Simulation summary

| Crystal | System | Theory | Remark | Result |
|---|---|---|---|---|
| adsorbate-free W(110) | Br atom (in Br2Ti; bonded to Ti, and to W of the surface; one of 2 alike) of reacted TiBr4 (split into Br2Ti (on W) and 2 × Br (on W)), adsorbed at an areal density of 0.88/nm² | r²SCAN ΔSCF on r²SCAN+rVV10 geometries | its lab check passed, but had no case like this; other products may be lower | Br 3d5/2 BE (vs. E_F, one-point calibration to experiment) 69.31 eV |
| hydroxyl-terminated wurtzite ZnO(0001) with bridging OH at a surface density of 5.6 nm⁻² | Br atom (in Br3Sn; bonded to Sn, and to Zn of the surface; one of 2 alike) of the adsorbed product of the step O-H* + SnBr4 → O-SnBr3* + HBr, adsorbed at an areal density of 0.92/nm² | HSE06 ΔSCF on r²SCAN+rVV10 geometries | its lab check passed, but had no case like this; the slab has an unscreened polarization field; the slab's own field lowers the top's lines by roughly 0.2 eV against the substrate's; the product may have lower forms | Br 3d5/2 core ionization energy (relative to the vacuum level of the surface with no adsorbate, calibrated using one experimental peak) 72.16 eV |
| Ru(0001) with one hcp-bound O atom per four top-layer Ru atoms (2×2 periodicity) | Br atom (bonded to Ti, and to Ru of the surface) of intact adsorbed TiBr4, adsorbed at an areal density of 0.99/nm² | RPBE ΔSCF on r²SCAN+rVV10 geometries | its lab check passed, but had no case like this; partly dissociated, with a bond stretched by over 18%; at best metastable, as a reacted form is lower; a bond of the surface opens | Br 3d5/2 BE (vs. E_F, one-point calibration to experiment) 68.80 eV |
| hydroxylated α-Al2O3(0001), with 15.3 bridging OH per nm² | Br atom (in AlBr2; bonded to Al; accepting an H bond from O; one of 2 alike) of the adsorbed product of the step O-H* + AlBr3 → O-AlBr2* + HBr, coverage 0.73 per nm² | r²SCAN ΔSCF on r²SCAN+rVV10 geometries | its lab check passed, but had no case like this; the product may have lower forms | Br 3d5/2 core ionization energy (relative to the vacuum level of the surface with no adsorbate, calibrated using one experimental peak) 72.55 eV |
| hydroxylated anatase TiO2(001), with 4.7 terminal OH per nm² | Br atom (in Br2Ti; bonded to Ti; accepting an H bond from O; one of 2 alike) of the adsorbed product of the step O-H* + O-TiBr3* → (O)2TiBr2* + HBr (earlier: TiBr4 binds at O-H and loses Br as HBr), coverage 0.78 per nm² | PBEsol ΔSCF on r²SCAN+rVV10 geometries | its lab check passed, but had no case like this; the real surface's full reconstruction is left out; the product may have lower forms | Br 3d5/2 core ionization energy (relative to the vacuum level of the surface with no adsorbate, calibrated using one experimental peak) 74.70 eV |
| bare Si(111), with adatoms and rest atoms (2×2) | Br atom (bonded to Si of the surface) of reacted HBr (split into Br (on Si) and H (on Si)), coverage 0.65 per nm² | HSE06 ΔSCF on r²SCAN+rVV10 geometries | its lab check passed, but had no case like this; the real surface's full reconstruction is left out; other products may be lower | Br 3d5/2 core ionization energy (relative to the vacuum level of the surface with no adsorbate, calibrated using one experimental peak) 73.84 eV |
| hydroxylated monoclinic HfO2(-111), with 2.3 terminal OH and 2.3 bridging OH per nm² | Br atom (bonded to Si, and to Hf of the surface; one of 2 alike) of intact adsorbed SiBr4, coverage 0.76 per nm² | HSE06 ΔSCF on r²SCAN+rVV10 geometries | its lab check passed, but had no case like this; partly dissociated, with a bond stretched by over 18%; at best metastable, as a reacted form is lower | Br 3d5/2 core ionization energy (relative to the vacuum level of the surface with no adsorbate, calibrated using one experimental peak) 74.11 eV |
| pristine (001) facet of C54-type TiSi2 | Br atom (bonded to Ti of the surface; one of 2 alike) of reacted SiBr4 (split into Br2Si (on Si and Ti) and 2 × Br (on Ti)), adsorbed at an areal density of 0.64/nm² | RPBE ΔSCF on r²SCAN+rVV10 geometries | its lab check passed, but had no case like this; the thin slab distorts; the surface is metastable, as it has a lower form; other products may be lower | Br 3d5/2 BE (vs. E_F, one-point calibration to experiment) 68.40 eV |
| bare CoSi2(111) slab whose topmost trilayer is Si–Co–Si | Br atom (in Br3Ti; bonded to Ti) of reacted TiBr4 (split into Br3Ti (on Co and Si) and Br (on Co and Si)), adsorbed at an areal density of 0.91/nm² | RPBE ΔSCF on r²SCAN+rVV10 geometries | its lab check passed, but had no case like this; other products may be lower | Br 3d5/2 BE (vs. E_F, one-point calibration to experiment) 68.16 eV |